| Formula | Symmetry | Method | Result |
|---|---|---|---|
| tetragonal KNa2BN2 | I4/mmm | r2SCAN | K 3p orbital occupancy per atom 6.0; K 3p-band center vs. VBM (occupied states) -14.22 eV; B 2p orbital occupancy per atom 1.6; B 2p-band center vs. VBM (occupied states) -2.71 eV; N 2p orbital occupancy per atom 4.5; N 2p-band center vs. VBM (occupied states) -1.92 eV |
| tetragonal La2Pd2Ga | P4/mbm | r2SCAN | average partial charge on lanthanum by Bader partitioning 1.43 e; average partial charge on palladium by Bader partitioning -1.12 e; average partial charge on gallium by Bader partitioning -0.60 e |
| sarcopside-type Co3(PO4)2 | P21/c | r2SCAN+U | average partial charge on cobalt by Bader partitioning 1.47 e; average partial charge on phosphorus by Bader partitioning 3.86 e; average partial charge on oxygen by Bader partitioning -1.52 e |
| triclinic C16H18Cl2O2Sn | P-1 | r2SCAN+rVV10 shifted to the HSE06 gap | refractive index n (λ → ∞) 1.76; ε∞ 3.09; index of refraction at 589 nm 1.80; long-wavelength birefringence 0.134; Δn(589 nm) 0.147; Abbe number 23 |
| UH2Br | R-3m | r2SCAN+rVV10 shifted to the HSE06 gap | no(589 nm) 1.71; refractive index along the c axis at 589 nm 2.90 |
| triclinic C6H5IN2O2 | P-1 | r2SCAN+rVV10 | elastic stiffness C45 -6.1 GPa; elastic stiffness C46 0.2 GPa; elastic stiffness C56 1.7 GPa |
| MgNi6P4 | P-6m2 | r2SCAN | average partial charge on magnesium by Bader partitioning 1.68 e; average partial charge on nickel by Bader partitioning 0.15 e; average partial charge on phosphorus by Bader partitioning -0.64 e |
| rhombohedral CaSi(BO3)2 | R-3 | r2SCAN | elastic stiffness C11 396 GPa; elastic stiffness C12 96.1 GPa; elastic stiffness C13 82.6 GPa; elastic stiffness C33 177 GPa; elastic stiffness C44 53.2 GPa; elastic stiffness C14 17.8 GPa |